DFT results

HgMg2TeSSe [No. 6] by GGA-PBEsol -> atomic volume 27.9 A^3/atom
RbPtO6I [No. 149] by GGA-PBEsol -> atomic volume 16.5 A^3/atom
AuSn2Bi [No. 160] by MACE-MPA-0 (machine-learned potential) -> atomic volume 28.1 A^3/atom
Y5AgIn4 [P4/mmm] by r2SCAN+SOC -> atomic volume 25.9 A^3/atom